Relaxed structures from a DFT study of the ligand transfer F* + SiCl4 → Cl* + SiFCl3, which hands Cl to a top Zr atom (originally bonded to 5 F and 3 O; already with 2 Cl in place of as many F) on fluorinated monoclinic ZrO2(-111), with 18.0 F per nm²

They can include metastable forms and reference structures, such as a clean host or a free molecule. Learned potentials proposed many of the starting structures, and made any amorphous part.

A slab (Cl6F46O48SiZr36), relaxed in r2SCAN+rVV10 with the first 48 atoms held:
137
Lattice="11.9703 0 0 -4.9808 11.1149 0 0 0 27.5" pbc="T T F"
F 9.416 1.998 6.005
F 3.769 5.708 6.004
F -1.879 9.416 6
F 6.556 1.361 6.582
F 0.907 5.067 6.582
F 7.224 8.771 6.582
F 2.499 2.951 6.812
F 8.819 6.657 6.812
F 3.168 10.36 6.813
F -0.054 2.424 6.918
F 6.268 6.127 6.92
F 0.618 9.832 6.919
F 1.662 0.015 7.116
F 7.983 3.722 7.116
F 2.332 7.427 7.116
F 10.669 0.321 7.457
F 5.018 4.027 7.456
F -0.633 7.733 7.457
Zr 9.733 2.516 7.792
Zr 4.082 6.221 7.793
Zr -1.568 9.925 7.79
O 4.276 0.652 7.855
O -1.375 4.358 7.854
O 4.945 8.062 7.856
Zr 6.382 0.217 8.083
Zr 0.73 3.923 8.081
Zr 7.05 7.628 8.082
Zr 3.832 2.529 8.253
Zr -1.818 6.235 8.253
Zr 4.502 9.94 8.254
F 8.421 0.907 8.529
F 2.77 4.612 8.528
F -2.88 8.319 8.529
Zr 0.496 0.382 8.725
Zr 6.815 4.087 8.724
Zr 1.165 7.793 8.724
F 1.828 2.098 8.913
F 8.149 5.802 8.914
F 2.499 9.507 8.915
O 5.924 2.207 8.965
O 0.273 5.912 8.964
O 6.593 9.617 8.966
O -0.662 2.122 9.224
O 5.658 5.827 9.225
O 0.008 9.533 9.225
O 8.57 3.279 9.473
O 2.92 6.984 9.473
O -2.73 10.69 9.473
O 3.85 2.977 10.195
O -1.8 6.66 10.204
O 4.527 10.369 10.191
O 6.651 0.254 10.51
O 1.001 3.955 10.525
O 7.339 7.632 10.526
O 0.221 0.284 10.838
O 6.551 3.998 10.843
O 0.89 7.7 10.837
Zr 5.527 2.036 11.145
Zr -0.083 5.728 11.125
Zr 6.241 9.42 11.124
O 4.237 0.46 11.278
Zr -0.288 2.367 11.34
O -1.405 4.17 11.334
O 4.929 7.872 11.299
Zr 0.383 9.783 11.342
Zr 6.041 6.06 11.352
Zr 8.61 3.547 11.542
Zr 2.96 7.265 11.542
Zr -2.693 10.945 11.54
O 9.709 1.74 11.567
O 4.073 5.455 11.563
O -1.57 9.138 11.591
Zr 8.421 0.164 11.706
Zr 2.793 3.888 11.76
Zr -2.877 7.566 11.767
O 1.767 1.909 12.013
O 2.432 9.334 12.02
O 8.118 5.58 12.085
O 7.303 1.969 12.384
O 1.682 5.682 12.381
O -3.972 9.352 12.372
O 4.468 2.924 12.693
O -1.169 6.625 12.685
O 5.168 10.345 12.656
O -0.282 2.617 13.411
O 6.08 6.318 13.406
O 0.465 10.179 13.411
O 2.66 0.089 13.645
O 3.34 7.571 13.63
O 8.921 3.702 13.747
O 3.126 11.111 13.841
F 0.196 0.091 13.937
O 2.369 3.696 13.89
O -3.248 7.375 13.919
F 0.831 7.594 13.884
Zr 1.506 1.817 14.107
F 6.425 3.779 14.159
Zr 7.795 5.507 14.21
Zr 2.179 9.268 14.16
F -0.077 4.96 14.346
F 6.22 8.7 14.339
F 5.533 1.429 14.535
Zr 7.674 1.953 14.621
Zr -1.138 7.093 14.611
Zr 5.197 10.792 14.6
Zr 4.387 3.412 14.725
Zr 1.948 5.732 14.744
Zr -3.679 9.382 14.757
O 4.022 5.35 14.882
O -1.578 8.978 14.908
O 9.738 1.554 15.036
Zr 4.887 7.158 15.112
Zr -0.742 10.836 15.121
Zr -1.359 3.389 15.174
F 3.208 1.836 15.427
F -2.278 5.565 15.381
F 3.975 9.347 15.43
F 0.351 2.129 15.743
F 6.622 6.038 15.777
F 0.966 9.555 15.754
F 2.728 7.258 15.916
F 0.297 6.647 15.98
F 6.524 10.364 16.043
F -2.876 10.809 15.983
F 7.376 0.8 16.137
F 1.932 4.548 16.243
F 8.1 8.237 16.261
F 5.209 3.263 16.441
Cl 8.146 3.593 16.478
F 4.543 0.177 16.922
F 5.135 7.645 16.922
Cl -0.833 4.003 17.401
Cl -1.295 7.958 18.119
Cl 7.871 6.363 18.858
Cl -3.953 9.675 19.119
Si -2.942 7.946 19.331
Cl -2.291 7.765 21.234

A slab (Cl6F46O48SiZr36), relaxed in r2SCAN+rVV10 with the first 48 atoms held:
137
Lattice="11.9703 0 0 -4.9808 11.1149 0 0 0 27.5" pbc="T T F"
F 9.416 1.998 6.005
F 3.769 5.708 6.004
F -1.879 9.416 6
F 6.556 1.361 6.582
F 0.907 5.067 6.582
F 7.224 8.771 6.582
F 2.499 2.951 6.812
F 8.819 6.657 6.812
F 3.168 10.36 6.813
F -0.054 2.424 6.918
F 6.268 6.127 6.92
F 0.618 9.832 6.919
F 1.662 0.015 7.116
F 7.983 3.722 7.116
F 2.332 7.427 7.116
F 10.669 0.321 7.457
F 5.018 4.027 7.456
F -0.633 7.733 7.457
Zr 9.733 2.516 7.792
Zr 4.082 6.221 7.793
Zr -1.568 9.925 7.79
O 4.276 0.652 7.855
O -1.375 4.358 7.854
O 4.945 8.062 7.856
Zr 6.382 0.217 8.083
Zr 0.73 3.923 8.081
Zr 7.05 7.628 8.082
Zr 3.832 2.529 8.253
Zr -1.818 6.235 8.253
Zr 4.502 9.94 8.254
F 8.421 0.907 8.529
F 2.77 4.612 8.528
F -2.88 8.319 8.529
Zr 0.496 0.382 8.725
Zr 6.815 4.087 8.724
Zr 1.165 7.793 8.724
F 1.828 2.098 8.913
F 8.149 5.802 8.914
F 2.499 9.507 8.915
O 5.924 2.207 8.965
O 0.273 5.912 8.964
O 6.593 9.617 8.966
O -0.662 2.122 9.224
O 5.658 5.827 9.225
O 0.008 9.533 9.225
O 8.57 3.279 9.473
O 2.92 6.984 9.473
O -2.73 10.69 9.473
O 3.85 2.976 10.197
O -1.801 6.663 10.201
O 4.526 10.37 10.192
O 6.653 0.254 10.511
O 1.002 3.953 10.525
O 7.337 7.629 10.522
O 0.222 0.287 10.839
O 6.552 3.998 10.844
O 0.891 7.701 10.837
Zr 5.527 2.036 11.145
Zr -0.083 5.728 11.122
Zr 6.242 9.419 11.122
O 4.239 0.46 11.282
Zr -0.287 2.366 11.342
O -1.404 4.169 11.332
O 4.931 7.871 11.299
Zr 0.384 9.783 11.343
Zr 6.04 6.059 11.352
Zr 8.611 3.547 11.543
Zr 2.96 7.264 11.54
Zr -2.694 10.943 11.543
O 9.71 1.739 11.571
O 4.072 5.453 11.562
O -1.569 9.137 11.592
Zr 8.421 0.163 11.708
Zr 2.79 3.887 11.763
Zr -2.881 7.571 11.763
O 1.77 1.908 12.02
O 2.434 9.333 12.022
O 8.119 5.583 12.086
O 7.305 1.969 12.384
O 1.68 5.682 12.38
O -3.974 9.353 12.361
O 4.469 2.928 12.693
O -1.171 6.629 12.673
O 5.169 10.342 12.658
O -0.275 2.622 13.414
O 6.073 6.302 13.409
O 0.464 10.166 13.412
O 2.664 0.08 13.645
O 3.348 7.567 13.625
O 8.924 3.702 13.746
O 3.128 11.109 13.847
F 0.198 0.092 13.942
O 2.372 3.7 13.9
O -3.248 7.385 13.924
F 0.832 7.586 13.892
Zr 1.512 1.812 14.114
F 6.428 3.781 14.161
Zr 7.797 5.507 14.209
Zr 2.184 9.261 14.164
F 6.234 8.688 14.34
F -0.078 4.976 14.35
F 5.544 1.429 14.53
Zr 7.679 1.954 14.625
Zr -1.145 7.099 14.597
Zr 5.201 10.793 14.596
Zr 4.392 3.419 14.72
Zr 1.939 5.741 14.751
Zr -3.681 9.381 14.797
O 4.01 5.355 14.912
O 9.743 1.554 15.039
O -1.575 8.979 14.961
Zr 4.886 7.159 15.108
Zr -0.736 10.839 15.118
Zr -1.355 3.391 15.173
F 3.225 1.836 15.414
F -2.278 5.57 15.376
F 3.989 9.342 15.427
F 0.357 2.138 15.745
F 6.645 6.073 15.778
F 0.984 9.579 15.756
F 2.685 7.295 15.895
F 0.234 6.681 16.008
F 6.528 10.335 16.039
F -2.889 10.844 15.982
F 7.383 0.813 16.147
F 1.893 4.582 16.258
F 8.15 8.25 16.312
F 5.207 3.261 16.44
Cl 8.143 3.606 16.474
F 4.541 0.173 16.921
F 5.098 7.614 16.928
Cl -0.837 3.998 17.401
Cl 2.802 2.506 18.612
Cl 0.173 0.509 18.773
Si 1.441 1.665 19.847
Cl 0.401 3.112 20.802
Cl 2.394 0.511 21.207

A slab (Cl3F45O48Zr36), relaxed in r2SCAN+rVV10 with the first 48 atoms held:
132
Lattice="11.9703 0 0 -4.9808 11.1149 0 0 0 27.5" pbc="T T F"
F 9.416 1.998 6.005
F 3.769 5.708 6.004
F -1.879 9.416 6
F 6.556 1.361 6.582
F 0.907 5.067 6.582
F 7.224 8.771 6.582
F 2.499 2.951 6.812
F 8.819 6.657 6.812
F 3.168 10.36 6.813
F -0.054 2.424 6.918
F 6.268 6.127 6.92
F 0.618 9.832 6.919
F 1.662 0.015 7.116
F 7.983 3.722 7.116
F 2.332 7.427 7.116
F 10.669 0.321 7.457
F 5.018 4.027 7.456
F -0.633 7.733 7.457
Zr 9.733 2.516 7.792
Zr 4.082 6.221 7.793
Zr -1.568 9.925 7.79
O 4.276 0.652 7.855
O -1.375 4.358 7.854
O 4.945 8.062 7.856
Zr 6.382 0.217 8.083
Zr 0.73 3.923 8.081
Zr 7.05 7.628 8.082
Zr 3.832 2.529 8.253
Zr -1.818 6.235 8.253
Zr 4.502 9.94 8.254
F 8.421 0.907 8.529
F 2.77 4.612 8.528
F -2.88 8.319 8.529
Zr 0.496 0.382 8.725
Zr 6.815 4.087 8.724
Zr 1.165 7.793 8.724
F 1.828 2.098 8.913
F 8.149 5.802 8.914
F 2.499 9.507 8.915
O 5.924 2.207 8.965
O 0.273 5.912 8.964
O 6.593 9.617 8.966
O -0.662 2.122 9.224
O 5.658 5.827 9.225
O 0.008 9.533 9.225
O 8.57 3.279 9.473
O 2.92 6.984 9.473
O -2.73 10.69 9.473
O 3.847 2.975 10.197
O -1.801 6.653 10.197
O 4.527 10.373 10.191
O 6.65 0.254 10.509
O 0.996 3.948 10.525
O 7.333 7.63 10.514
O 0.219 0.29 10.839
O 6.548 3.994 10.842
O 0.89 7.698 10.837
Zr 5.524 2.036 11.144
Zr -0.08 5.725 11.118
Zr 6.241 9.42 11.121
O 4.237 0.461 11.287
Zr 6.034 6.06 11.341
O 4.927 7.873 11.295
Zr 0.385 9.783 11.344
Zr -0.292 2.365 11.359
O -1.399 4.16 11.357
Zr 8.609 3.544 11.543
Zr 2.957 7.262 11.539
Zr -2.696 10.945 11.543
O 9.714 1.739 11.581
O 4.066 5.452 11.551
O -1.566 9.138 11.586
Zr 8.419 0.158 11.707
Zr -2.88 7.574 11.748
Zr 2.79 3.887 11.765
O 1.759 1.914 12.015
O 2.438 9.331 12.017
O 8.113 5.581 12.068
O -3.969 9.357 12.343
O 7.305 1.968 12.379
O 1.675 5.673 12.381
O 4.464 2.933 12.693
O -1.175 6.618 12.66
O 5.175 10.35 12.658
O 6.055 6.291 13.393
O 0.479 10.176 13.408
O -0.273 2.601 13.497
O 3.345 7.56 13.62
O 2.655 0.081 13.652
O 8.913 3.708 13.749
O 3.134 11.103 13.837
F 0.211 0.069 13.94
O 2.37 3.703 13.918
O -3.259 7.388 13.886
F 0.832 7.589 13.86
Zr 1.517 1.815 14.116
F 6.427 3.777 14.164
Zr 7.779 5.513 14.18
Zr 2.188 9.259 14.164
F 6.238 8.666 14.306
F -0.101 4.975 14.38
F 5.54 1.428 14.514
Zr 7.669 1.939 14.617
Zr -1.146 7.086 14.58
Zr 5.217 10.807 14.594
Zr 4.393 3.421 14.725
Zr 1.939 5.754 14.752
Zr -3.669 9.358 14.777
O 4.006 5.359 14.918
O -1.554 8.965 14.886
O 9.718 1.56 15.036
Zr 4.887 7.164 15.107
Zr -0.727 10.829 15.124
Zr -1.416 3.433 15.236
F 3.253 1.813 15.405
F -2.338 5.595 15.353
F 4.007 9.347 15.413
F 6.637 6.063 15.764
F 0.976 9.555 15.752
F 2.692 7.321 15.886
F 0.253 6.726 15.985
F 6.541 10.26 16.025
F -2.801 10.73 16.024
F 7.364 0.781 16.128
Cl 0.444 1.964 16.324
F 1.897 4.643 16.292
F 8.191 8.196 16.278
F 5.207 3.266 16.442
Cl 8.135 3.566 16.492
F 4.586 0.187 16.915
F 5.099 7.609 16.929
Cl -0.968 4.325 17.422
